r²SCAN run on ScZrFeCu [F-43m] finished: volume per atom = 16.6 Å³ per atom
r²SCAN run on ScGeSbO6 [P42nm] finished: volume per atom = 10.9 Å³ per atom